First-principles data

We ran r²SCAN on an O atom (bonded to 1 In, 2 Ga and 1 Zn; 3.50 Å from the defect) at interstitial H (charge -1; as a hydroxyl; nearest metals Ga at 2.3 Å, Zn at 2.5 Å, Zn at 2.6 Å, In at 3.0 Å and Zn at 3.1 Å) in InGaZnO4 quenched into the amorphous state at 3 K ps⁻¹ (remark: not checked against measurements; a learned potential made the glass; it may ionize in a larger cell; metals trap two of the electrons, and in HSE06 such forms are almost never as stable as charge +1; without the cell's charged background, about 0.2 eV higher per unit of positive charge; with the core hole its sign may differ) and found that its initial-state O 1s binding-energy shift (relative to its element's mean in the defect-free film) is 0.17 eV and its initial-state O 1s binding-energy shift (relative to the same atom without the defect) is -0.17 eV.